Relaxed structures from a DFT study of these cases:
- RuO4 adsorbed on Si0.5Ge0.5(100), with OH on each dimer's Si and H on its Ge, on alternate sides of the row
- the reaction Ge-H* + RuO4 → Ge-(RuO4·H)* on Si0.5Ge0.5(100), with OH on each dimer's Si and H on its Ge, on alternate sides of the row
- the reaction O-H* + RuO4 → O-RuO3(OH)* on Si0.5Ge0.5(100), with OH on each dimer's Si and H on its Ge, on alternate sides of the row

They can include metastable forms and reference structures, such as a clean host or a free molecule. Learned potentials proposed many of the starting structures, and made any amorphous part.

A slab (Ge28H24O8RuSi28), relaxed in r2SCAN+rVV10 with the first 32 atoms held:
89
Lattice="11.0667 0 0 0 11.0667 0 0 0 27.5" pbc="T T F"
H 3.598 0.842 6.015
H 9.121 0.841 6.006
H 4.704 1.916 6.021
H 10.257 1.954 6.036
H 0.807 3.582 6.037
H 6.372 3.599 6.017
H 1.93 4.685 6.029
H 7.483 4.721 6.046
H 9.133 6.326 6.044
H 3.584 6.371 6
H 4.724 7.488 6.036
H 10.237 7.505 6.044
H 0.831 9.102 6.049
H 6.342 9.119 6.042
H 1.928 10.234 6.017
H 7.467 10.225 6.018
Ge 2.767 0 6.959
Ge 8.3 0 6.959
Si 0 2.767 6.959
Ge 5.533 2.767 6.959
Ge 2.767 5.533 6.959
Si 8.3 5.533 6.959
Si 0 8.3 6.959
Si 5.533 8.3 6.959
Si 1.383 1.383 8.343
Ge 6.917 1.383 8.343
Si 4.15 4.15 8.343
Ge 9.683 4.15 8.343
Si 1.383 6.917 8.343
Si 6.917 6.917 8.343
Ge 4.15 9.683 8.343
Ge 9.683 9.683 8.343
Si 2.726 2.809 9.679
Si 0.046 5.517 9.719
Ge 5.537 5.529 9.721
Ge 2.764 8.262 9.737
Si 8.261 8.299 9.684
Si 5.541 11.064 9.704
Ge 0 0.043 9.76
Ge 8.321 2.746 9.787
Ge 4.12 1.392 10.997
Ge 9.642 6.898 11.015
Si 1.404 9.684 11.037
Si 1.387 4.141 11.148
Si 6.906 4.146 11.078
Ge 6.922 9.696 11.127
Si 9.711 1.409 11.213
Ge 4.176 6.908 11.226
Si 2.767 11.04 12.339
Ge 5.527 2.765 12.417
Si 8.248 5.511 12.394
Ge 0.006 8.317 12.364
Ge 8.343 0 12.615
Si 0.026 2.778 12.557
Si 5.544 8.359 12.582
Ge 2.768 5.483 12.659
Si 1.412 1.261 13.757
Si 7.086 7.02 13.778
Si 4.086 9.767 13.829
Ge 6.838 1.398 13.95
Ge 9.645 4.246 13.871
Ge 1.315 6.989 13.937
Si 9.816 9.652 13.882
Ge 4.183 3.999 14.035
O 6.185 6.218 15.029
Si 4.972 0.433 15.127
Ge 3.17 2.083 15.11
Si 10.561 6.064 15.149
Ge 8.882 7.855 15.094
Ge 2.269 8.892 15.124
Si 0.506 10.615 15.065
Ge 7.896 3.205 15.216
Si 5.84 4.383 15.745
H 6.021 6.783 15.801
H 2.682 2.395 16.536
H 8.332 8.204 16.487
O 0.012 0.006 16.577
H 8.461 2.68 16.551
H 2.677 8.548 16.564
O 11.036 5.66 16.676
O 5.332 10.983 16.654
O 5.407 3.011 16.789
H 0.629 0.527 17.099
H 5.612 0.634 17.234
H 10.411 5.206 17.249
O 5.59 5.308 17.153
Ru 5.112 3.953 18.385
O 3.472 3.965 18.724
O 6.354 3.655 19.469

A slab (Ge28H24O8RuSi28), relaxed in r2SCAN+rVV10 with the first 32 atoms held:
89
Lattice="11.0667 0 0 0 11.0667 0 0 0 27.5" pbc="T T F"
H 3.598 0.842 6.015
H 9.121 0.841 6.006
H 4.704 1.916 6.021
H 10.257 1.954 6.036
H 0.807 3.582 6.037
H 6.372 3.599 6.017
H 1.93 4.685 6.029
H 7.483 4.721 6.046
H 9.133 6.326 6.044
H 3.584 6.371 6
H 4.724 7.488 6.036
H 10.237 7.505 6.044
H 0.831 9.102 6.049
H 6.342 9.119 6.042
H 1.928 10.234 6.017
H 7.467 10.225 6.018
Ge 2.767 0 6.959
Ge 8.3 0 6.959
Si 0 2.767 6.959
Ge 5.533 2.767 6.959
Ge 2.767 5.533 6.959
Si 8.3 5.533 6.959
Si 0 8.3 6.959
Si 5.533 8.3 6.959
Si 1.383 1.383 8.343
Ge 6.917 1.383 8.343
Si 4.15 4.15 8.343
Ge 9.683 4.15 8.343
Si 1.383 6.917 8.343
Si 6.917 6.917 8.343
Ge 4.15 9.683 8.343
Ge 9.683 9.683 8.343
Si 5.537 0.015 9.704
Si 2.744 2.803 9.679
Si 0.036 5.52 9.708
Ge 5.532 5.532 9.724
Ge 2.756 8.268 9.737
Si 8.271 8.281 9.682
Ge 0 0.043 9.761
Ge 8.325 2.739 9.796
Ge 4.14 1.416 11.046
Ge 9.642 6.875 11.038
Si 1.4 9.689 11.05
Si 1.376 4.127 11.102
Si 6.928 4.171 11.08
Ge 6.928 9.701 11.078
Si 9.716 1.396 11.227
Ge 4.179 6.929 11.22
Si 8.24 5.509 12.443
Ge 11.052 8.319 12.372
Si 2.769 11.045 12.358
Si 0.053 2.776 12.541
Ge 5.594 2.805 12.478
Si 5.565 8.396 12.537
Ge 2.71 5.508 12.592
Ge 8.337 11.018 12.593
Si 1.388 1.232 13.783
Si 6.944 6.957 13.805
Si 4.096 9.753 13.819
Ge 9.676 4.202 13.873
Ge 1.276 6.967 13.935
Si 9.74 9.566 13.917
Ge 6.873 1.355 13.962
Ge 4.029 3.953 13.964
O 5.582 6.224 14.393
Si 4.993 0.404 15.135
Ge 2.275 8.859 15.096
Si 0.474 10.539 15.062
Ge 3.171 2.027 15.153
Si 10.517 6.045 15.176
Ge 8.754 7.761 15.162
Ge 8.451 2.644 15.297
H 9.463 1.666 15.901
Ru 5.074 5.179 15.898
O 6.961 5.378 16.386
H 2.669 8.54 16.546
H 2.733 2.408 16.579
O 5.568 3.421 16.59
H 8.385 8.19 16.583
O 0.05 10.942 16.614
O 10.892 5.622 16.731
O 3.784 5.862 16.684
O 5.341 10.959 16.669
Si 7.161 3.811 16.869
H 0.756 5.627 16.973
H 0.69 0.378 17.125
H 5.587 0.584 17.29
O 7.677 3.574 18.391
H 7.298 4.109 19.093

A slab (Ge28H24O8RuSi28), relaxed in r2SCAN+rVV10 with the first 32 atoms held:
89
Lattice="11.0667 0 0 0 11.0667 0 0 0 27.5" pbc="T T F"
H 3.598 0.842 6.015
H 9.121 0.841 6.006
H 4.704 1.916 6.021
H 10.257 1.954 6.036
H 0.807 3.582 6.037
H 6.372 3.599 6.017
H 1.93 4.685 6.029
H 7.483 4.721 6.046
H 9.133 6.326 6.044
H 3.584 6.371 6
H 4.724 7.488 6.036
H 10.237 7.505 6.044
H 0.831 9.102 6.049
H 6.342 9.119 6.042
H 1.928 10.234 6.017
H 7.467 10.225 6.018
Ge 2.767 0 6.959
Ge 8.3 0 6.959
Si 0 2.767 6.959
Ge 5.533 2.767 6.959
Ge 2.767 5.533 6.959
Si 8.3 5.533 6.959
Si 0 8.3 6.959
Si 5.533 8.3 6.959
Si 1.383 1.383 8.343
Ge 6.917 1.383 8.343
Si 4.15 4.15 8.343
Ge 9.683 4.15 8.343
Si 1.383 6.917 8.343
Si 6.917 6.917 8.343
Ge 4.15 9.683 8.343
Ge 9.683 9.683 8.343
Si 5.537 0.016 9.704
Si 2.745 2.803 9.679
Si 0.037 5.52 9.708
Ge 5.529 5.533 9.723
Ge 2.755 8.268 9.738
Si 8.271 8.282 9.681
Ge 0.001 0.04 9.763
Ge 8.324 2.739 9.795
Ge 4.141 1.417 11.047
Ge 9.644 6.878 11.038
Si 1.38 4.13 11.101
Si 6.923 4.169 11.076
Si 1.4 9.685 11.056
Ge 6.929 9.703 11.076
Si 9.716 1.395 11.225
Ge 4.176 6.929 11.222
Si 8.234 5.51 12.432
Ge 11.054 8.313 12.384
Si 2.772 11.045 12.359
Si 0.059 2.775 12.535
Ge 5.592 2.809 12.481
Si 5.565 8.399 12.533
Ge 2.71 5.507 12.599
Ge 8.338 11.019 12.592
Si 1.391 1.234 13.782
Ge 9.665 4.191 13.849
Si 6.942 6.957 13.797
Si 4.099 9.754 13.822
Si 9.74 9.571 13.922
Ge 6.869 1.351 13.959
Ge 4.031 3.957 13.973
Ge 1.271 6.953 13.953
O 5.576 6.232 14.381
Si 4.989 0.41 15.14
Ge 2.277 8.855 15.093
Si 0.482 10.539 15.059
Ge 3.169 2.033 15.156
Si 10.494 6.013 15.164
Ge 8.754 7.76 15.155
Ge 8.452 2.642 15.286
H 9.474 1.665 15.882
Ru 5.09 5.186 15.895
O 6.987 5.365 16.33
H 2.667 8.553 16.549
H 2.735 2.404 16.584
O 5.575 3.428 16.609
H 8.378 8.179 16.579
O 0.091 10.942 16.623
O 10.826 5.433 16.684
O 3.82 5.885 16.691
O 5.335 10.984 16.681
Si 7.165 3.813 16.867
H 0.787 0.303 17.13
H 5.508 0.627 17.307
H 0.292 5.992 17.257
O 7.554 3.633 18.436
H 8.472 3.461 18.657

A slab (Ge28H24O8RuSi28), relaxed in r2SCAN+rVV10 with the first 32 atoms held:
89
Lattice="11.0667 0 0 0 11.0667 0 0 0 27.5" pbc="T T F"
H 3.598 0.842 6.015
H 9.121 0.841 6.006
H 4.704 1.916 6.021
H 10.257 1.954 6.036
H 0.807 3.582 6.037
H 6.372 3.599 6.017
H 1.93 4.685 6.029
H 7.483 4.721 6.046
H 9.133 6.326 6.044
H 3.584 6.371 6
H 4.724 7.488 6.036
H 10.237 7.505 6.044
H 0.831 9.102 6.049
H 6.342 9.119 6.042
H 1.928 10.234 6.017
H 7.467 10.225 6.018
Ge 2.767 0 6.959
Ge 8.3 0 6.959
Si 0 2.767 6.959
Ge 5.533 2.767 6.959
Ge 2.767 5.533 6.959
Si 8.3 5.533 6.959
Si 0 8.3 6.959
Si 5.533 8.3 6.959
Si 1.383 1.383 8.343
Ge 6.917 1.383 8.343
Si 4.15 4.15 8.343
Ge 9.683 4.15 8.343
Si 1.383 6.917 8.343
Si 6.917 6.917 8.343
Ge 4.15 9.683 8.343
Ge 9.683 9.683 8.343
Si 2.723 2.809 9.678
Si 0.045 5.519 9.706
Ge 5.536 5.526 9.721
Ge 2.753 8.277 9.74
Si 8.26 8.303 9.691
Si 5.549 11.049 9.718
Ge 0.003 0.044 9.76
Ge 8.331 2.741 9.785
Ge 4.118 1.389 10.991
Ge 9.663 6.905 11
Si 1.363 4.133 11.133
Si 6.94 4.163 11.067
Si 1.394 9.695 11.06
Si 9.719 1.401 11.217
Ge 4.157 6.909 11.208
Ge 6.908 9.666 11.168
Ge 5.548 2.766 12.383
Si 8.285 5.539 12.374
Ge 11.057 8.325 12.385
Si 2.78 11.044 12.36
Si 0.019 2.783 12.575
Ge 2.712 5.503 12.618
Si 5.537 8.283 12.619
Ge 8.358 11.062 12.623
Si 1.41 1.268 13.793
Si 6.98 6.842 13.841
Si 4.089 9.727 13.826
Ge 6.875 1.432 13.941
Ge 9.641 4.252 13.886
Si 9.773 9.618 13.922
Ge 4.251 4.129 13.95
Ge 1.276 6.98 13.964
Ge 3.324 2.106 14.998
Si 5.061 0.384 15.075
Ge 8.751 7.821 15.128
Ge 2.271 8.877 15.14
Si 0.498 10.592 15.108
Ge 7.783 3.325 15.188
Si 6.083 5.107 15.174
Si 10.475 6.105 15.192
H 2.082 4.056 15.877
H 8.321 8.194 16.547
H 8.193 2.959 16.62
H 2.687 8.544 16.58
O 0.018 11.06 16.617
O 5.311 0.05 16.669
O 2.078 4.536 16.727
O 5.733 5.7 16.659
O 3.131 2.1 16.85
O 10.741 5.792 16.776
H 0.52 5.342 16.959
H 0.651 0.459 17.172
H 4.749 0.558 17.266
H 5.356 5.117 17.338
Ru 2.808 3.457 18.091
O 4.314 4.075 18.556
O 1.58 2.934 19.102

A slab (Ge28H24O8RuSi28), relaxed in r2SCAN+rVV10 with the first 32 atoms held:
89
Lattice="11.0667 0 0 0 11.0667 0 0 0 27.5" pbc="T T F"
H 3.598 0.842 6.015
H 9.121 0.841 6.006
H 4.704 1.916 6.021
H 10.257 1.954 6.036
H 0.807 3.582 6.037
H 6.372 3.599 6.017
H 1.93 4.685 6.029
H 7.483 4.721 6.046
H 9.133 6.326 6.044
H 3.584 6.371 6
H 4.724 7.488 6.036
H 10.237 7.505 6.044
H 0.831 9.102 6.049
H 6.342 9.119 6.042
H 1.928 10.234 6.017
H 7.467 10.225 6.018
Ge 2.767 0 6.959
Ge 8.3 0 6.959
Si 0 2.767 6.959
Ge 5.533 2.767 6.959
Ge 2.767 5.533 6.959
Si 8.3 5.533 6.959
Si 0 8.3 6.959
Si 5.533 8.3 6.959
Si 1.383 1.383 8.343
Ge 6.917 1.383 8.343
Si 4.15 4.15 8.343
Ge 9.683 4.15 8.343
Si 1.383 6.917 8.343
Si 6.917 6.917 8.343
Ge 4.15 9.683 8.343
Ge 9.683 9.683 8.343
Ge 0.013 0.02 9.749
Si 2.72 2.816 9.67
Si 0.049 5.515 9.702
Ge 5.534 5.534 9.744
Ge 2.758 8.271 9.748
Si 8.255 8.304 9.683
Si 5.545 11.051 9.715
Ge 8.328 2.75 9.782
Ge 4.112 1.398 10.978
Ge 9.692 6.934 10.982
Si 1.382 4.151 11.134
Si 6.956 4.171 11.096
Si 1.401 9.687 11.071
Si 9.706 1.371 11.176
Ge 6.893 9.653 11.159
Ge 4.136 6.903 11.253
Ge 5.504 2.801 12.377
Si 8.313 5.611 12.381
Ge 11.061 8.326 12.404
Si 2.781 11.053 12.352
Si 0.087 2.689 12.495
Si 5.536 8.291 12.645
Ge 8.328 11.061 12.593
Ge 2.66 5.531 12.689
Ge 9.5 3.973 13.68
Si 1.469 1.275 13.821
Si 4.054 9.736 13.831
Ge 6.748 1.351 13.884
Si 7.012 6.863 13.886
Si 9.764 9.659 13.889
Ge 4.198 4.107 13.98
Ge 1.144 6.959 14.054
Si 4.951 0.393 15.119
Ge 3.259 2.175 15.148
Ge 7.67 3.222 15.098
Si 6.063 5.08 15.14
Ge 2.238 8.868 15.117
Si 0.49 10.603 15.084
Ge 8.733 7.942 15.181
O 10.485 4.691 15.271
Si 10.515 6.37 15.836
H 10.139 4.156 16.008
H 8.291 2.918 16.48
H 8.112 8.505 16.471
H 2.808 2.492 16.584
H 2.683 8.606 16.56
O 5.346 10.906 16.626
O 11.036 11.055 16.591
O 5.683 5.472 16.697
O 0.664 6.635 16.97
H 5.827 0.428 17.214
H 6.384 5.867 17.227
O 9.52 5.928 17.213
H 0.632 0.154 17.265
Ru 10.797 6.188 18.576
O 0.262 4.711 19.163
O 10.412 7.561 19.454

A slab (Ge28H24O8RuSi28), relaxed in r2SCAN+rVV10 with the first 32 atoms held:
89
Lattice="11.0667 0 0 0 11.0667 0 0 0 27.5" pbc="T T F"
H 3.598 0.842 6.015
H 9.121 0.841 6.006
H 4.704 1.916 6.021
H 10.257 1.954 6.036
H 0.807 3.582 6.037
H 6.372 3.599 6.017
H 1.93 4.685 6.029
H 7.483 4.721 6.046
H 9.133 6.326 6.044
H 3.584 6.371 6
H 4.724 7.488 6.036
H 10.237 7.505 6.044
H 0.831 9.102 6.049
H 6.342 9.119 6.042
H 1.928 10.234 6.017
H 7.467 10.225 6.018
Ge 2.767 0 6.959
Ge 8.3 0 6.959
Si 0 2.767 6.959
Ge 5.533 2.767 6.959
Ge 2.767 5.533 6.959
Si 8.3 5.533 6.959
Si 0 8.3 6.959
Si 5.533 8.3 6.959
Si 1.383 1.383 8.343
Ge 6.917 1.383 8.343
Si 4.15 4.15 8.343
Ge 9.683 4.15 8.343
Si 1.383 6.917 8.343
Si 6.917 6.917 8.343
Ge 4.15 9.683 8.343
Ge 9.683 9.683 8.343
Si 2.723 2.81 9.676
Si 0.045 5.522 9.704
Ge 5.531 5.529 9.721
Ge 2.753 8.277 9.74
Si 8.26 8.304 9.692
Si 5.553 11.045 9.713
Ge 0.004 0.038 9.763
Ge 8.327 2.74 9.785
Ge 4.123 1.385 10.98
Ge 9.668 6.91 11.001
Si 1.367 4.141 11.13
Si 6.93 4.163 11.066
Si 1.396 9.688 11.069
Si 9.715 1.397 11.213
Ge 4.159 6.915 11.212
Ge 6.909 9.669 11.17
Ge 5.541 2.757 12.382
Si 8.278 5.543 12.361
Ge 0.001 8.313 12.407
Si 2.792 11.043 12.353
Si 0.017 2.785 12.553
Ge 2.714 5.509 12.621
Si 5.542 8.288 12.626
Ge 8.354 11.065 12.629
Si 1.434 1.298 13.761
Si 6.991 6.844 13.842
Si 4.095 9.735 13.836
Ge 6.862 1.428 13.949
Ge 4.239 4.131 13.941
Ge 9.633 4.242 13.853
Si 9.777 9.625 13.929
Ge 1.283 6.965 14
Ge 3.321 2.126 15.019
Si 5.04 0.397 15.1
Ge 8.781 7.806 15.126
Ge 2.271 8.882 15.147
Si 0.529 10.629 15.059
Ge 7.783 3.331 15.175
Si 6.071 5.096 15.154
Si 10.477 6.048 15.189
O 0.234 0.284 16.542
H 8.341 8.174 16.549
H 8.21 2.978 16.608
H 2.675 8.585 16.598
O 5.292 0.031 16.689
H 0.74 2.18 16.734
O 5.681 5.562 16.68
O 3.253 2.388 16.834
O 2.906 5.146 16.78
O 10.667 5.614 16.76
O 0.704 3.141 16.924
H 10.827 4.662 16.894
H 4.73 5.588 16.876
H 10.896 10.828 17.241
H 4.899 0.653 17.312
Ru 2.32 3.798 17.647
O 2.244 3.628 19.308

A slab (Ge28H24O8RuSi28), relaxed in r2SCAN+rVV10 with the first 32 atoms held:
89
Lattice="11.0667 0 0 0 11.0667 0 0 0 27.5" pbc="T T F"
H 3.598 0.842 6.015
H 9.121 0.841 6.006
H 4.704 1.916 6.021
H 10.257 1.954 6.036
H 0.807 3.582 6.037
H 6.372 3.599 6.017
H 1.93 4.685 6.029
H 7.483 4.721 6.046
H 9.133 6.326 6.044
H 3.584 6.371 6
H 4.724 7.488 6.036
H 10.237 7.505 6.044
H 0.831 9.102 6.049
H 6.342 9.119 6.042
H 1.928 10.234 6.017
H 7.467 10.225 6.018
Ge 2.767 0 6.959
Ge 8.3 0 6.959
Si 0 2.767 6.959
Ge 5.533 2.767 6.959
Ge 2.767 5.533 6.959
Si 8.3 5.533 6.959
Si 0 8.3 6.959
Si 5.533 8.3 6.959
Si 1.383 1.383 8.343
Ge 6.917 1.383 8.343
Si 4.15 4.15 8.343
Ge 9.683 4.15 8.343
Si 1.383 6.917 8.343
Si 6.917 6.917 8.343
Ge 4.15 9.683 8.343
Ge 9.683 9.683 8.343
Si 2.747 2.791 9.661
Si 0.01 5.533 9.674
Ge 5.545 5.531 9.725
Ge 2.769 8.273 9.742
Si 8.248 8.3 9.694
Ge 0.003 0.045 9.756
Ge 8.332 2.74 9.791
Si 5.55 11.048 9.754
Si 1.311 4.096 11.012
Ge 9.649 6.909 11.007
Si 1.425 9.715 11.042
Ge 4.154 1.44 11.057
Si 6.973 4.197 11.08
Si 9.703 1.382 11.221
Ge 4.179 6.909 11.227
Ge 6.878 9.605 11.213
Ge 11.042 8.372 12.334
Ge 2.585 5.511 12.436
Si 8.321 5.527 12.43
Si 2.816 11.037 12.372
Si 0.077 2.741 12.518
Ge 5.59 2.888 12.472
Ge 8.305 11.054 12.616
Si 5.559 8.198 12.755
Si 1.457 1.262 13.786
Ge 9.78 4.223 13.836
Ge 1.281 7.012 13.847
Ge 3.944 4.114 13.884
Si 9.767 9.637 13.886
Si 4.113 9.747 13.88
Ge 6.854 1.442 13.968
Si 7.039 6.709 14.022
O 3.999 5.759 14.803
Si 5.001 0.461 15.148
Ge 8.879 7.801 15.113
Ge 2.242 8.881 15.098
Si 0.477 10.605 15.061
Ge 3.214 2.155 15.153
Ge 8.165 3.055 15.222
Si 10.614 6.067 15.166
Si 6.899 4.993 15.795
O 5.436 4.457 16.367
H 8.793 2.469 16.493
H 8.503 8.24 16.539
H 2.583 8.483 16.546
H 2.748 2.505 16.577
Ru 4.174 5.871 16.647
O 11.048 11.054 16.576
O 11.018 5.687 16.705
O 5.344 11.005 16.678
H 0.885 5.533 16.923
H 0.592 0.503 17.108
O 7.749 5.599 17.063
O 5.112 7.196 17.092
H 5.786 0.552 17.27
O 2.692 5.354 17.286
H 7.592 6.507 17.342

A slab (Ge28H24O8RuSi28), relaxed in r2SCAN+rVV10 with the first 32 atoms held:
89
Lattice="11.0667 0 0 0 11.0667 0 0 0 27.5" pbc="T T F"
H 3.598 0.842 6.015
H 9.121 0.841 6.006
H 4.704 1.916 6.021
H 10.257 1.954 6.036
H 0.807 3.582 6.037
H 6.372 3.599 6.017
H 1.93 4.685 6.029
H 7.483 4.721 6.046
H 9.133 6.326 6.044
H 3.584 6.371 6
H 4.724 7.488 6.036
H 10.237 7.505 6.044
H 0.831 9.102 6.049
H 6.342 9.119 6.042
H 1.928 10.234 6.017
H 7.467 10.225 6.018
Ge 2.767 0 6.959
Ge 8.3 0 6.959
Si 0 2.767 6.959
Ge 5.533 2.767 6.959
Ge 2.767 5.533 6.959
Si 8.3 5.533 6.959
Si 0 8.3 6.959
Si 5.533 8.3 6.959
Si 1.383 1.383 8.343
Ge 6.917 1.383 8.343
Si 4.15 4.15 8.343
Ge 9.683 4.15 8.343
Si 1.383 6.917 8.343
Si 6.917 6.917 8.343
Ge 4.15 9.683 8.343
Ge 9.683 9.683 8.343
Si 2.722 2.808 9.675
Si 0.042 5.515 9.702
Ge 5.537 5.528 9.722
Ge 2.75 8.291 9.742
Si 8.259 8.303 9.69
Si 5.546 11.043 9.714
Ge 0.001 0.042 9.765
Ge 8.341 2.736 9.781
Ge 4.107 1.373 10.986
Ge 9.659 6.899 10.996
Si 1.354 4.125 11.127
Si 6.952 4.161 11.055
Si 1.394 9.705 11.078
Si 9.718 1.398 11.228
Ge 4.164 6.93 11.203
Ge 6.908 9.669 11.168
Ge 5.578 2.729 12.34
Si 2.757 0.008 12.395
Si 8.277 5.542 12.378
Ge 11.061 8.307 12.379
Si 0.022 2.773 12.586
Ge 2.708 5.516 12.573
Si 5.544 8.3 12.633
Ge 8.351 11.054 12.632
Ge 4.269 4.132 13.822
Si 4.085 9.753 13.835
Si 1.4 1.295 13.872
Ge 9.633 4.239 13.872
Si 6.988 6.85 13.864
Si 9.774 9.599 13.907
Ge 6.866 1.425 13.967
Ge 1.288 6.963 13.956
Ge 3.314 2.243 15.002
Si 4.987 0.456 15.089
Si 6.035 5.089 15.117
Ge 8.801 7.79 15.135
Ge 2.272 8.867 15.124
Si 0.477 10.554 15.122
Ge 7.769 3.34 15.18
Si 10.516 6.041 15.189
H 8.176 2.995 16.62
O 3.153 3.087 16.641
O 5.535 5.577 16.613
H 8.37 8.177 16.556
H 2.685 8.535 16.567
O 5.056 0.2 16.739
O 11.059 10.872 16.658
O 10.814 5.674 16.757
H 10.982 4.747 16.998
H 4.887 5.003 17.037
H 5.546 10.512 17.079
H 0.725 0.046 17.249
H 3.236 0.679 17.363
O 0.45 3.043 17.352
O 2.355 0.812 17.771
Ru 1.964 2.643 18.013
O 2.564 3.091 19.505

A slab (Ge28H24O4Si28), relaxed in r2SCAN+rVV10 with the first 32 atoms held:
84
Lattice="11.0667 0 0 0 11.0667 0 0 0 27.5" pbc="T T F"
H 3.598 0.842 6.015
H 9.121 0.841 6.006
H 4.704 1.916 6.021
H 10.257 1.954 6.036
H 0.807 3.582 6.037
H 6.372 3.599 6.017
H 1.93 4.685 6.029
H 7.483 4.721 6.046
H 9.133 6.326 6.044
H 3.584 6.371 6
H 4.724 7.488 6.036
H 10.237 7.505 6.044
H 0.831 9.102 6.049
H 6.342 9.119 6.042
H 1.928 10.234 6.017
H 7.467 10.225 6.018
Ge 2.767 0 6.959
Ge 8.3 0 6.959
Si 0 2.767 6.959
Ge 5.533 2.767 6.959
Ge 2.767 5.533 6.959
Si 8.3 5.533 6.959
Si 0 8.3 6.959
Si 5.533 8.3 6.959
Si 1.383 1.383 8.343
Ge 6.917 1.383 8.343
Si 4.15 4.15 8.343
Ge 9.683 4.15 8.343
Si 1.383 6.917 8.343
Si 6.917 6.917 8.343
Ge 4.15 9.683 8.343
Ge 9.683 9.683 8.343
Si 2.722 2.809 9.674
Si 0.046 5.517 9.702
Ge 5.537 5.53 9.721
Ge 2.755 8.276 9.742
Si 8.257 8.304 9.688
Si 5.547 11.05 9.715
Ge 0.002 0.041 9.761
Ge 8.334 2.738 9.787
Ge 4.115 1.387 10.987
Ge 9.662 6.904 10.991
Si 1.364 4.132 11.129
Si 6.937 4.161 11.064
Si 1.398 9.697 11.061
Si 9.718 1.395 11.225
Ge 4.165 6.915 11.218
Ge 6.904 9.669 11.165
Ge 5.533 2.777 12.372
Si 8.282 5.542 12.366
Ge 11.053 8.324 12.375
Si 2.771 11.054 12.361
Si 0.035 2.767 12.571
Ge 2.724 5.494 12.608
Si 5.538 8.305 12.634
Ge 8.342 11.058 12.629
Si 1.448 1.288 13.814
Si 6.99 6.851 13.844
Si 4.082 9.76 13.838
Ge 6.835 1.43 13.93
Ge 4.22 4.091 13.95
Ge 9.646 4.238 13.858
Ge 1.289 6.979 13.938
Si 9.768 9.61 13.919
Si 5.012 0.429 15.112
Ge 3.268 2.166 15.122
Ge 7.772 3.328 15.147
Si 6.062 5.099 15.12
Ge 8.788 7.791 15.137
Ge 2.261 8.88 15.124
Si 0.492 10.597 15.081
Si 10.515 6.062 15.158
H 2.837 2.5 16.571
H 8.165 2.982 16.598
O 5.717 5.669 16.639
H 8.364 8.157 16.563
H 2.661 8.543 16.57
O 0.004 11.037 16.607
O 5.37 10.961 16.641
O 10.811 5.695 16.747
H 0.415 5.03 16.922
H 6.046 0.378 17.123
H 0.677 0.347 17.18
H 5.374 5.041 17.279

A slab (Ge28H24O8RuSi28), relaxed in r2SCAN+rVV10 with the first 32 atoms held:
89
Lattice="11.0667 0 0 0 11.0667 0 0 0 27.5" pbc="T T F"
H 3.598 0.842 6.015
H 9.121 0.841 6.006
H 4.704 1.916 6.021
H 10.257 1.954 6.036
H 0.807 3.582 6.037
H 6.372 3.599 6.017
H 1.93 4.685 6.029
H 7.483 4.721 6.046
H 9.133 6.326 6.044
H 3.584 6.371 6
H 4.724 7.488 6.036
H 10.237 7.505 6.044
H 0.831 9.102 6.049
H 6.342 9.119 6.042
H 1.928 10.234 6.017
H 7.467 10.225 6.018
Ge 2.767 0 6.959
Ge 8.3 0 6.959
Si 0 2.767 6.959
Ge 5.533 2.767 6.959
Ge 2.767 5.533 6.959
Si 8.3 5.533 6.959
Si 0 8.3 6.959
Si 5.533 8.3 6.959
Si 1.383 1.383 8.343
Ge 6.917 1.383 8.343
Si 4.15 4.15 8.343
Ge 9.683 4.15 8.343
Si 1.383 6.917 8.343
Si 6.917 6.917 8.343
Ge 4.15 9.683 8.343
Ge 9.683 9.683 8.343
Si 2.729 2.805 9.675
Si 0.043 5.521 9.699
Ge 5.53 5.527 9.711
Si 8.257 8.309 9.687
Si 5.537 11.045 9.723
Ge 0.022 0.02 9.754
Ge 8.334 2.737 9.774
Ge 2.753 8.298 9.769
Ge 4.09 1.367 11.01
Si 6.935 4.16 11.042
Ge 9.667 6.917 10.99
Si 1.356 4.126 11.113
Si 1.421 9.746 11.132
Si 9.715 1.362 11.175
Ge 4.164 6.901 11.217
Ge 6.9 9.661 11.171
Ge 5.576 2.729 12.341
Si 8.242 5.573 12.337
Ge 0.023 8.302 12.389
Si 2.717 0.111 12.505
Si 11.065 2.748 12.498
Ge 2.728 5.464 12.607
Si 5.532 8.29 12.635
Ge 8.387 11.024 12.615
Ge 9.602 4.224 13.753
Si 4.083 9.761 13.825
Ge 6.922 1.421 13.916
Ge 4.272 4.056 13.883
Si 6.983 6.847 13.871
Si 9.826 9.603 13.925
Ge 1.344 6.974 13.968
Si 1.314 1.574 14.12
Si 5.222 0.274 15.117
Si 6.034 5.076 15.136
Si 10.545 5.979 15.059
Ge 8.836 7.759 15.138
Ge 3.574 2.057 15.157
O 0.89 2.954 15.206
Ge 7.793 3.348 15.153
Ge 2.267 8.913 15.156
Si 0.499 10.655 15.156
O 2.686 5.193 16.458
H 8.274 2.999 16.574
Ru 1.644 3.842 16.628
O 11.034 5.336 16.571
O 5.499 5.503 16.629
H 8.442 8.102 16.586
H 2.691 8.56 16.594
O 5.766 10.857 16.599
O 0.062 11.056 16.706
O 2.938 2.452 16.782
H 4.537 5.377 16.751
H 5.197 10.269 17.105
H 10.342 5.04 17.176
H 10.528 10.463 17.166
O 1.073 3.425 18.35
H 1.655 2.722 18.683
